Ge (space group #227), Cl on an interstitial site at the Shockley partial with a 90° angle between Burgers vector and dislocation line, Burgers vector 1/6⟨112⟩, line along ⟨110⟩, glide plane (111), core structure: glide set, with the single-period reconstruction, one defect per 16.1 Å of line
functional: r²SCAN
nearest-neighbour distance of Cl in the bulk, charge state +1: 2.27 Å
Löwdin partial charge of Cl in the bulk for the +1 charge state: -0.06 e